First-principles data

Calculations on CsAgTe (space group P63/mmc) with DFT-r2SCAN yield an optical dielectric constant calculated with r2SCAN of 6.28.

With DFT-r2SCAN, we obtain for TlBiTi2O6 (space group R3m) an optical dielectric constant calculated with r2SCAN of 6.47.

Calculations on ZnAl2SiN4 (space group P21) with DFT-r2SCAN yield an optical dielectric constant calculated with r2SCAN of 4.50.

Calculations on CsRu(CN)3 (space group Fm-3m) with DFT-r2SCAN yield an optical dielectric constant calculated with r2SCAN of 4.09.

Calculations on MgAl2SiP4 (space group Pmc21) with DFT-r2SCAN yield an optical dielectric constant calculated with r2SCAN of 7.57.

With DFT-r2SCAN, we obtain for orthorhombic MgGeN2 (space group Pna21) an optical dielectric constant calculated with r2SCAN of 4.64.

With DFT-r2SCAN, we obtain for Cd2ZnGaSi2As5S (space group P1) an optical dielectric constant calculated with r2SCAN of 9.73.

Calculations on barium iodate (Ba(IO3)2) (space group Pbcn) with DFT-r2SCAN yield an optical dielectric constant calculated with r2SCAN of 3.86.

Calculations on Be7SiN6 (space group P42/nnm) with DFT-r2SCAN yield an optical dielectric constant calculated with r2SCAN of 4.47.

Calculations on SiAs4S4 (space group I-4) with DFT-r2SCAN yield an optical dielectric constant calculated with r2SCAN of 6.77.

With DFT-r2SCAN, we obtain for TlCuSe4 (space group Pna21) an optical dielectric constant calculated with r2SCAN of 11.29.

Calculations on HgZn3BeSe5 (space group P1) with DFT-r2SCAN yield an optical dielectric constant calculated with r2SCAN of 6.92.

With DFT-r2SCAN, we obtain for Ag4CuI5 (space group C2/m) an optical dielectric constant calculated with r2SCAN of 4.94.

With DFT-r2SCAN, we obtain for NaCuAl2Te4 (space group Pc) an optical dielectric constant calculated with r2SCAN of 6.74.

With DFT-r2SCAN, we obtain for chalcopyrite BeSiAs2 (space group I-42d) an optical dielectric constant calculated with r2SCAN of 9.63.

Calculations on Ba2Sr2P2O (space group I4/mmm) with DFT-r2SCAN yield an optical dielectric constant calculated with r2SCAN of 6.88.

Calculations on In2S3 (space group R-3c) with DFT-r2SCAN yield an optical dielectric constant calculated with r2SCAN of 7.80. Measurements on In2S3 (I41/amd) find an electronic permittivity of 6.5.

Calculations on sodium niobate (NaNbO3) (space group R3c) with DFT-r2SCAN yield an optical dielectric constant calculated with r2SCAN of 4.77.

Calculations on zinc telluride (ZnTe) with DFT-r2SCAN yield an optical dielectric constant calculated with r2SCAN of 7.82. When it is measured, the electronic permittivity is 7.3 (cubic, 300 K).

Calculations on lutetium oxyhydride (LuHO) (space group Pnma) with DFT-r2SCAN yield an optical dielectric constant calculated with r2SCAN of 4.62.

Calculations on Ba4HgAl6O14 (space group I-42m) with DFT-r2SCAN yield an optical dielectric constant calculated with r2SCAN of 2.79.

With DFT-r2SCAN, we obtain for BaMg2BiSb (space group P3m1) an optical dielectric constant calculated with r2SCAN of 9.57.

Calculations on johachidolite CaAlB3O7 with DFT-r2SCAN yield an optical dielectric constant calculated with r2SCAN of 3.00.

Calculations on NaAsS2 (space group Cc) with DFT-r2SCAN yield an optical dielectric constant calculated with r2SCAN of 5.38.

With DFT-r2SCAN, we obtain for NaSbTe2 (space group Fd-3m) an optical dielectric constant calculated with r2SCAN of 13.98.

With DFT-r2SCAN, we obtain for ordered Na0.5Li0.5SnBr1.5Cl1.5 (space group R3) an optical dielectric constant calculated with r2SCAN of 3.79.

Calculations on K2TeS2 (space group Cmc21) with DFT-r2SCAN yield an optical dielectric constant calculated with r2SCAN of 5.71.

Calculations on NdInO3 (space group P63cm) with DFT-r2SCAN yield an optical dielectric constant calculated with r2SCAN of 4.17.

Calculations on Al2Ge2O7 (space group C2/c) with DFT-r2SCAN yield an optical dielectric constant calculated with r2SCAN of 2.96.

With DFT-r2SCAN, we obtain for Al3AsSe2S (space group Cm) an optical dielectric constant calculated with r2SCAN of 5.75.

Calculations on AgZn2InSe4 (space group I-42m) with DFT-r2SCAN yield an optical dielectric constant calculated with r2SCAN of 7.29.

Calculations on CuAlGeSiAs4 (space group I-4) with DFT-r2SCAN yield an optical dielectric constant calculated with r2SCAN of 13.54.